Q: What does r2SCAN+rVV10 give for a gain peak (mostly the C-H stretch of CH bonded to two C and Ru) in the infrared difference spectrum (after less before, reacting groups only, field normal to the surface, 20 cm-1 line width) of the step O-H* + RuCpEt(CO)2 → O-Ru(C5H5)(CO)2* + C2H6 on (101) surface of α-cristobalite SiO2 with 4.9 Q³ silanols/nm² (cell area 1.6 nm²) (remark: not checked against measurements; the product may have lower forms)?
A: The gain in integrated IR intensity per cell, taken as that of one line of matching height is 6.5 km/mol.